Formula & System & Functional & Remark & Result \\
\hline
1.3×10²¹ cm⁻³ S-doped SiC (polytype 4H, P63mc, Si-site dopant fraction 2.78%) & periodic array of neutral dopants, hexagonal site beside 4 C, at the undoped r2SCAN lattice, site symmetry m, no SOC & DFT-r2SCAN & not checked against measurements; another form is close in energy, and other methods may prefer it & computed mean height above the valence band edge of the impurity band in the forbidden gap 1.18 eV; computed lower edge of the impurity band (IB) in the bandgap relative to EV 0.92 eV; computed E_max(in-gap impurity band) − Ev 1.36 eV; degree of filling of the impurity band in the forbidden gap 100 %; in-gap IB weight on S 24 %; contribution of the atoms neighboring S to the in-gap impurity band 40 % \\
Si (Fd-3m) with Cd on 3.12% of the Si sites (1.5×10²¹ cm⁻³) & periodic array of neutral dopants, at the undoped r2SCAN lattice, no spin-orbit coupling & LAK on r2SCAN geometries & not checked against measurements; its carriers are neither clearly free nor bound; the valence band edge is ill-defined & computed mean height above the valence band edge of the impurity band in the forbidden gap 0.21 eV; computed lower edge of the impurity band (IB) in the bandgap relative to EV -0.09 eV; computed E_max(in-gap impurity band) − Ev 0.64 eV; degree of filling of the impurity band in the forbidden gap 52 %; in-gap IB weight on Cd 20 %; contribution of the atoms neighboring Cd to the in-gap impurity band 34 % \\
MgZnO2 (Pmc21) with Ta on 6.25% of the Mg sites (1.3×10²¹ cm⁻³) & ordered alloy, periodic array of neutral dopants, at the undoped r2SCAN lattice, site symmetry 1, no spin-orbit coupling & HSE06 on r2SCAN geometries & not checked against measurements; another form is close in energy, and other methods may prefer it & computed mean height above the valence band edge of the impurity band in the forbidden gap 2.70 eV; computed lower edge of the impurity band (IB) in the bandgap relative to EV 2.48 eV; computed E_max(in-gap impurity band) − Ev 2.74 eV; degree of filling of the impurity band in the forbidden gap 100 %; in-gap IB weight on Ta 32 %; contribution of the atoms neighboring Ta to the in-gap impurity band 16 % \\
MgZnO2 (Pmc21) with Ta on 6.25% of the Zn sites (1.3×10²¹ cm⁻³) & ordered alloy, periodic array of neutral dopants, at the undoped r2SCAN lattice, site symmetry m, no spin-orbit coupling & LAK on r2SCAN geometries & not checked against measurements; another form is close in energy, and other methods may prefer it; its carriers are neither clearly free nor bound & computed mean height above the valence band edge of the impurity band in the forbidden gap 2.56 eV; computed lower edge of the impurity band (IB) in the bandgap relative to EV 2.23 eV; computed E_max(in-gap impurity band) − Ev 2.63 eV; degree of filling of the impurity band in the forbidden gap 100 %; in-gap IB weight on Ta 4 %; contribution of the atoms neighboring Ta to the in-gap impurity band 2 % \\